Computed values

r2SCAN ΔSCF on r2SCAN+rVV10 geometries run on bare Cu(111), Bi atom (bonded to 3 Cu of the surface) of reacted BiCl3 (split into Bi (on Cu) and 3 × Cl (on Cu)), coverage 1.14 per nm² (remark: not checked against measurements; other products may be lower) finished: XPS chemical shift of Bi 4f7/2 vs. Bi bonded to 3 Cl in BiCl3(g) (adsorbate-free surface work function added) = -5.63 eV, bismuth 4f7/2 chemical shift (initial-state part, relative to bismuth bonded to 3 Cl in BiCl3 vapour, after adding the work function of the surface without adsorbates) = -2.00 eV, final-state (FS) term of the Bi 4f7/2 CLS (ref. Bi bound to 3 Cl in BiCl3 gas, adsorbate-free surface WF added) = -3.63 eV